DFT results

With HSE06 hybrid DFT, we obtain for RhIn6 in No. 123 a bulk modulus of 56 GPa.
Calculations on Ga3FeN4 in P-43m with DFT (PBEsol) (remark: not the ground state) yield a bulk modulus of 183 GPa.
With MACE-MPA-0 (machine-learned potential), we obtain for Ta2TiW3Mo10 in No. 47 a bulk modulus of 302 GPa.
With SevenNet-l3i5 (machine-learned potential), we obtain for Zr3Rh2PdAl2In in No. 38 (remark: doubtful: it relaxed to a cell whose proportions differ from the given one's by over 8%) a bulk modulus of 115 GPa.
With DFT (PBEsol), we obtain for HfTa2C2 in No. 71 a bulk modulus of 231 GPa.
Calculations on Hf3Ni2Ge3 in No. 63 with DFT (PBEsol) yield a bulk modulus of 168 GPa.
Calculations on FeRu3Zn12 in No. 38 with PET-OMat-S (machine-learned potential) yield a bulk modulus of 130 GPa.
With DFT (PBEsol), we obtain for Hf3Rh2NiGa3 in P-62m a bulk modulus of 170 GPa.
With SevenNet-l3i5 (machine-learned potential), we obtain for Pd4Au7 in No. 2 a bulk modulus of 144 GPa.
Calculations on AuNiBi2 in No. 164 with DFT (PBEsol) yield a bulk modulus of 96 GPa.
Calculations on NiBi2F8 in No. 12 with rVV10 (remark: not the ground state) yield a bulk modulus of 58 GPa.
With MACE-MPA-0 (machine-learned potential), we obtain for Cu2InGa3Te8 in F222 a bulk modulus of 26 GPa.